Calculated properties

Compound, System, Functional, Remark, Result
gaseous ReF5I, -, ωB97X-D3(BJ), -, permanent dipole moment 2.50 D
a vacancy of O at the head-to-tail 90° domain wall on (011) in polar orthorhombic (Pca21) Hf0.5Zr0.5O2, "a twin that exchanges b and c, by the operation (a,c,b), cations ordered in planes that alternate along a, charge 0, defect at (0.25, 0.75, 0.75) of the non-polar parent's cell, 3-fold O site, one defect per 75 Å² of wall", r²SCAN+rVV10, not checked against measurements, absolute energy difference between the two domains 0.001 eV
clean adatom-bearing Si(111)-2×2, "band of the antisymmetric Ge-H stretch of GeH3 bonded to Si (4 modes per cell) at the reacting site after the step Ge2H6(g) → GeH3* + GeH3* (at an adatom and the nearest rest atom (bare Si and bare Si)), supercell cross-section 1.5 nm²", rev-vdW-DF2, the product may have lower forms, intensity-weighted ⟨ν̃_harm⟩ 2055 1/cm
reaction AlH3(N(CH3)3)* → AlH3* + N(CH3)3* on Rh(111) precovered with 1.9 acac per nm², "1.57 nm² cell, acac: acetylacetonate", harmonic transition-state theory on RPBE//rev-vdW-DF2, "it may split as it lands; the barrier may be too high, as the path starts above the reactants' lowest state; only an estimate, as no saddle converged; may be too fast, as any rise to the separated fragments isn't counted", log10 k_f(200 °C) in s⁻¹ -12.2; log10 k_f(300 °C) in s⁻¹ -7.8; log10 k_f(400 °C) in s⁻¹ -4.7
short-circuited CoSi₂(001)/Hf₀.₅Zr₀.₅O₂(001)/CoSi₂(001) capacitor with a ferroelectric Pca2_1 film and Si-terminated electrodes, "8 cation planes thick, ordered alloy, fluorite-type CoSi2 strained to fit the film, abrupt single-domain model, polarization counted from cubic fluorite, with 1/2 H added for each outermost cation at its top interface, at the top electrode", PBEsol with a finer k-mesh on r²SCAN+rVV10 geometries, the same calculation in r2SCAN+rVV10 missed its lab check; the electrode is strained by up to 5.1%; includes any change in the interface's bonding, change in electron barrier height on polarisation reversal (pointing away from the electrode minus towards it) 0.25 eV
rock salt AlN with Be on 4.17% of the cation sites and Sn on 4.17% of the cation sites, "stress-free, one quasi-random Al44Be2Sn2N48 cell", r²SCAN+rVV10, not checked against measurements, lattice parameter a 4.061 Å
"GaSe-type In₂SSe bilayer (upper layer Se-In-In-S, lower layer S-In-In-Se, from the bottom) sliding from AbbA BccB to AbbA CaaC stacking", "bottom-up stacking notation, uppercase anions", optB86b-vdW, the same calculation in r2SCAN+rVV10 missed its lab check; sensitive to the choice of valence shells, Frenkel–Kontorova width of a shear-type domain wall 3.52 nm
"hydroxylated α-Al2O3(0001), with 15.3 bridging OH per nm²", "C atom (bonded to 3 H and C) of intact adsorbed AlH3(NEtMe2), coverage 0.73 per nm²", HSE06 ΔSCF on r²SCAN+rVV10 geometries, "its lab check passed, but had no case like this", "C 1s binding energy (referenced to the vacuum level of the adsorbate-free surface, calibrated to one measured line) 289.94 eV"
"bare diamond(100), with symmetric dimers (2×1)", "surface C atom (bonded to 3 C, and to C of the adsorbate; 0.1 Å above the adsorbate-free surface's top heavy atom) beside reacted Hf(NMe2)4 (split into C8H23HfN4 (on C) and H (on C)), coverage 0.99 per nm²", r²SCAN+rVV10, other products may be lower, minimum C–C bond length 1.53 Å; longest C-C bond distance 1.61 Å; C–C bond distance to the adsorbed species 1.53 Å
"H atom transfer from adsorbed CH₃CH₂CH₃ to the Al-terminated Ni₂Al₃(10-11) surface, leaving CH₃CH₂CH₂*", -, harmonic transition-state theory on RPBE//rev-vdW-DF2, -, log10 of the reverse reaction rate per site in s⁻¹ at unit coverages and 300 °C 0.1; log10 of the reactive uptake coefficient per gas-surface collision at T = 300 °C -13.6
C₂H₅(ads) → CH₃CH(ads) + H(ads) on HfN(100) with mixed Hf/N termination, -, rev-vdW-DF2, not checked against measurements, reaction energy with each species adsorbed separately 0.85 eV
α-cristobalite SiO₂(101) with 4.9 Q³ silanols/nm², "C atom (in C9H17N2O3Zr; bonded to H, 2 C and Zr; C-C 1.38 to 1.42 Å, C-Zr 2.53 Å) of the adsorbed product of the step O-Zr(C5H5)(NMe2)2* + O3 → O-Zr(NMe2)2(C5H5O3)* (earlier: ZrCp(NMe2)3 binds at O-H and loses NMe2 as HNMe2), surface concentration Γ = 0.61 nm⁻²", HSE06 ΔSCF on r²SCAN+rVV10 geometries, "its lab check passed, but had no case like this; the product may have lower forms; less sure, as electrons probably drifted into a level that the hole pulls down", "C 1s binding energy (referenced to the vacuum level of the adsorbate-free surface, calibrated to one measured line) 291.26 eV"